{"compound": "Mg4HfZr3Cu3AgIn4", "space_group": "R3m", "method": "DFT-PBEsol", "remark": "doubtful", "density of states N(E) averaged over approximately EF ± 0.4 eV [states/eV per atom]": 0.514}
{"compound": "LaSi", "space_group": "Cmcm", "method": "rMS-RPBEl", "formation energy per atom [eV/atom]": -0.75, "lab value": "LaSi (Pnma): formation enthalpy = -130 kJ/mol, or -0.65 eV/atom (298 K)"}